Computed values

formula & space group & theory & remark & magnetic moment [Bohr magnetons per atom] \\
\hline
NiRuAl2 & Fm-3m & r2SCAN meta-GGA & - & 0.0 \\
Zr$_{2}$TiIr$_{3}$BiSb$_{2}$ & I$\bar{4}$m2, no. 119 & r2SCAN meta-GGA & - & 0.0 \\
LiCd2 & Immm & r2SCAN meta-GGA & - & 0.0 \\
Li$_{2}$FeRhO$_{4}$ (lithium iron rhodium oxide) & P2/m, no. 10 & r2SCAN+U & - & 0.0 \\
intermetallic TiAgAu$_{3}$ & Cm, no. 8 & DFT-LDA & - & 0.0 \\
GaAlO$_{3}$ (gallium aluminum oxide) & Pnma, no. 62 & r2SCAN meta-GGA & - & 0.0 \\
Hg2TeF5 & Cm & r2SCAN+rVV10 & - & 0.0 \\
Er$_{5}$Si$_{3}$ (erbium silicide) & P6$_{3}$/mcm, no. 193 & r2SCAN+rVV10 & 4f moments left out & 0.0 \\
Na$_{6}$Ti$_{7}$O$_{14}$ (sodium titanium oxide) & R$\bar{3}$, no. 148 & r2SCAN meta-GGA & - & 0.0 \\
Pd$_{3}$TeO$_{6}$ & R$\bar{3}$, no. 148 & r2SCAN meta-GGA & - & 0.0 \\
MgAl$_{2}$S$_{4}$ (magnesium aluminum sulfide) & Imma, no. 74 & r2SCAN meta-GGA & - & 0.0 \\
TlAgBi$_{2}$SnSe$_{2}$S$_{3}$ & R3m, no. 160 & r2SCAN+rVV10 & - & 0.0 \\
LiAgSe (lithium silver selenide) & P4/nmm, no. 129 & r2SCAN+D4 & - & 0.0 \\
Co3Pt & Pmmn & r2SCAN meta-GGA & - & 1.5 \\
SnTa$_{2}$MoSe$_{3}$S$_{3}$ & P$\bar{1}$, no. 2 & r2SCAN meta-GGA & - & 0.0 \\
Zr3Ru5SiSb2 & P3m1 & r2SCAN meta-GGA & - & 0.0 \\
W$_{3}$Te$_{4}$Se$_{2}$ & C2/c, no. 15 & HSE06 hybrid DFT & - & 0.0 \\
LaAgRu$_{4}$O$_{12}$ (lanthanum silver ruthenium oxide) & C2/m, no. 12 & r2SCAN meta-GGA & - & 0.0 \\
Y$_{3}$Zr$_{9}$Pt$_{9}$Au$_{3}$Sb$_{16}$ & R3, no. 146 & r2SCAN meta-GGA & - & 0.0 \\
CaTi$_{3}$N$_{4}$ (calcium titanium nitride) & R$\bar{3}$m, no. 166 & r2SCAN meta-GGA & - & 0.0 \\
AlSb(BO$_{3}$)$_{2}$ & C2, no. 5 & rev-vdW-DF2 & - & 0.0 \\
intermetallic Mg$_{4}$RhCu & I422, no. 97 & r2SCAN meta-GGA & - & 0.0 \\
Zr$_{2}$CI$_{2}$ & P$\bar{3}$m1, no. 164 & r2SCAN+D4 & - & 0.0 \\
Mg$_{2}$HfN$_{2}$ (magnesium hafnium nitride) & R$\bar{3}$m, no. 166 & r2SCAN+rVV10 & - & 0.0 \\
K$_{3}$In$_{13}$As$_{10}$ (potassium indium arsenide) & R3m, no. 160 & r2SCAN+rVV10 & - & 0.0 \\
intermetallic Pd$_{2}$AgHg & I4/mmm, no. 139 & r2SCAN meta-GGA & - & 0.0 \\
RbBa$_{4}$Zr$_{4}$N$_{8}$F & I4/mmm, no. 139 & r2SCAN meta-GGA & - & 0.0 \\
monoclinic Rb$_{2}$MoO$_{4}$ & - & r2SCAN meta-GGA & - & 0.0 \\
ScHS & P4$_{2}$mc, no. 105 & r2SCAN meta-GGA & - & 0.0 \\
Cu$_{2}$V$_{2}$O$_{7}$ (copper vanadium oxide) & Pnma, no. 62 & r2SCAN+U & - & 0.0 \\
Lu$_{2}$Sc$_{4}$SiS$_{5}$ & Cmcm, no. 63 & r2SCAN meta-GGA & - & 0.0 \\
Zr$_{3}$Mo$_{3}$SiC$_{5}$ & R3m, no. 160 & r2SCAN meta-GGA & - & 0.0 \\